{"compound": "Ge3Si", "space_group": "P-6m2", "method": "r²SCAN", "ΔE_f [eV atom⁻¹]": 0.02}
{"compound": "MoPt2-type Pt2W", "method": "HSE06", "ΔE_f [eV atom⁻¹]": -0.41}
{"compound": "Ba2Pb2As2O", "space_group": "I4/mmm", "method": "HSE06", "ΔE_f [eV atom⁻¹]": -0.96}
{"compound": "zirconium monogermanide", "space_group": "P6_3/mmc", "method": "r²SCAN", "ΔE_f [eV atom⁻¹]": -0.68}